First-principles data

tetragonal Cu2GaIn (P4/mmm, #123), on the lattice of Ir2InGa / GGA-PBEsol (remark: without LO-TO splitting) / highest Γ-point phonon frequency: 168 cm-1
trigonal HgS3Se3Zn5 (P3m1, #156) / PET-OMat-S (machine-learned potential) (remark: without LO-TO splitting) / highest Γ-point phonon frequency: 313 cm-1
rhombohedral AgCaClS (R-3m, #166) / HSE06+D3 (remark: without LO-TO splitting) / highest Γ-point phonon frequency: 305 cm-1
orthorhombic AlMg2Pd2 (Immm, #71), +1% uniaxial strain along [001] / HSE (remark: without LO-TO splitting) / highest Γ-point phonon frequency: 374 cm-1
monoclinic GeSe4Sn3 (Cm, #8), at 1.5 GPa / GGA-PBEsol (remark: without LO-TO splitting) / highest Γ-point phonon frequency: 227 cm-1
AsF4 (P1), at 1.5 GPa / r2SCAN+D3(BJ) (remark: without LO-TO splitting) / highest Γ-point phonon frequency: 747 cm-1
trigonal Al3As4In3Sb2 (P3m1, #156), -2% biaxial strain in the (11-20) plane / HSE (remark: without LO-TO splitting) / highest Γ-point phonon frequency: 384 cm-1
orthorhombic F7Ga2K (Cmmm, #65) / r²SCAN (remark: without LO-TO splitting) / highest Γ-point phonon frequency: 577 cm-1
tetragonal N2SiZn (I-42d, #122), +3% biaxial strain in the (110) plane, other dimensions held / r²SCAN (remark: without LO-TO splitting) / highest Γ-point phonon frequency: 838 cm-1
orthorhombic S3Ti (Cmcm, #63), +1.5% biaxial strain in the (010) plane, other dimensions held / GFN1-xTB (tight binding) (remark: doubtful: it relaxed to a cell whose proportions differ from the given one's by over 8%; without LO-TO splitting) / highest Γ-point phonon frequency: 501 cm-1; vs experiment: unstrained S3Ti (type B, P21/m): highest zone-centre phonon 559 cm⁻¹ (Ag diatomic stretching mode, Raman scattering)
rhombohedral CdGa2Se2 (R-3m, #166) / GGA-PBEsol (remark: without LO-TO splitting) / highest Γ-point phonon frequency: 304 cm-1
WGe5C6 (C222), at 6 GPa / r²SCAN (remark: without LO-TO splitting) / highest Γ-point phonon frequency: 794 cm-1